{"formula": "ZnGeN₂", "sg": "R3m, rhombohedral", "case": "(0001) biaxial strain ε∥ = -0.8%, ordered-cell indexing", "xc": "GGA-PBEsol", "a-axis lattice constant [Å]": 3.158, "unit-cell edge length c [Å]": 15.81}